Computed values

HSE06 ΔSCF on r2SCAN+rVV10 geometries predicts that a surface Al atom (bonded to 3 O, and to I of the adsorbate; 0.4 Å above the adsorbate-free surface's top heavy atom; one of 3 alike) beside reacted HfI4 (split into HfI3 (on Al and O) and I (on Al)) on pristine α-Al2O3(0001) (adsorbed at a surface density of 0.73 × 10¹⁴ per cm²) (remark: its lab check passed, but had no case like this; other products may be lower) has a core-level Al 2p3/2 binding-energy shift (relative to the substrate's own line) of 0.43 eV.